Computed values

Crystal	Case	Method	Remark	¹⁴N isotropic hyperfine coupling constant [MHz]	Nitrogen-14 anisotropic hyperfine parameter (A∥ − a)/2 [MHz]	¹⁴N quadrupole coupling constant e²qQ/h [MHz]	Spin density integrated over the atom's Voronoi cell [electrons]
beta-Si3N4	H_i-P_Si pair, charge +1, spin 1/2, about C1 symmetry, nucleus: N with 3 Si at 1.73 to 1.74 Å, 2.41 Å from the atom with the most spin	DD-PBE0 on HSE06 geometries	this charge is never the stable one	5.06	2.80	-2.28	0.044